Calculated properties

TiMnMo (Imma) by r2SCAN meta-GGA (remark: doubtful) => formation energy 0.0 eV per atom